Crystal	Symmetry	Theory	Result
Na2LiI3	Immm	r2SCAN+rVV10 shifted to the HSE06 gap	RI (long-wavelength limit) 1.90; ε_∞ 3.61; refractive index at 589 nm 1.95; long-wavelength Δn 0.001; double refraction for 589 nm light 0.002; Abbe's number 25
trigonal Na2 Ni1 O6 Se2	#147	r2SCAN+U	DOS effective mass m_d* of the conduction band 7.9 m₀; effective density of states in the conduction band at 300 K 5.6e+20 cm⁻³; CB1–CB2 separation within the CBM spin channel 0.08 eV; hole effective mass m_p* 4.1 m₀; valence band DOS mass 5.6 m₀; N_v at 300 K 3.4e+20 cm⁻³
orthorhombic Cd2 F8 Na1 Sr1	#47	r2SCAN	magnitude of e²qQ/h at the Sr site 27.5 MHz; max. NQR freq. (Sr) 4.55 MHz; zz component of the Cd electric-field-gradient tensor in its principal axis system 1.80 ×10²¹ V/m²; η_Q(Cd) 0.75
KNaRhF6	P312	r2SCAN shifted to the HSE06 gap	RI (long-wavelength limit) 1.51; ε_∞ 2.27; refractive index at 589 nm 1.54; long-wavelength Δn 0.024; double refraction for 589 nm light 0.041; energy at which direct absorption first reaches 1 per micrometre 2.44 eV
triclinic In5 Sb3 Sn1 Te1	#1	r2SCAN+rVV10	elastic stiffness C11 59.6 GPa; elastic stiffness C12 34.0 GPa; elastic stiffness C13 33.9 GPa; elastic stiffness C22 68.8 GPa; elastic stiffness C23 25.2 GPa; elastic stiffness C33 68.3 GPa
Y4Ag3Al	P4/mmm	r2SCAN	abs. cross section per particle volume (small sphere in water, 400–700 nm) 24 μm²/μm³; abs. cross section per particle volume (small sphere in water, 700–1350 nm) 7.5 μm²/μm³
tetragonal La1 Pd2 Si3	#139	r2SCAN	lightness (L*) 74; CIELAB red-green coordinate a* 1; b* coordinate in CIELAB colour space 2; CIE 1976 a,b chroma 2
orthorhombic Ba1 O5 Tm2 Zn1	#62	r2SCAN	O 2p orbital occupancy per atom 5.1; oxygen 2p band centre (filled states only, valence band top at zero) -2.19 eV
TiRh2Cu	P4/mmm	r2SCAN	compression modulus 220 GPa
tetragonal Ca2 Sb1	#139	r2SCAN+rVV10	Pugh ratio (K/G) 1.29; speed of sound (longitudinal) 4.71 km/s; shear-wave speed c_s 2.91 km/s; average sound velocity 3.21 km/s; Debye characteristic temperature 303 K; lower limit of lattice thermal conductivity 0.59 W/mK
CrNb2Se2S4	Pm	r2SCAN+rVV10	average net Bader charge per Cr atom 1.15 e; average net Bader charge per Nb atom 1.73 e; average net Bader charge per Se atom -0.55 e; average net Bader charge per S atom -0.88 e
α-YC₂	-	r2SCAN	ω_p 6.83 eV; Fermi velocity v_F (rms) 10.0 ×10⁵ m/s; product of resistivity and mean free path 10.9 ×10⁻¹⁶ Ω m²; lowest Drude plasma frequency 6.43 eV; maximum plasma energy ħω_p 7.58 eV; resistivity × MFP along the best axis 8.81 ×10⁻¹⁶ Ω m²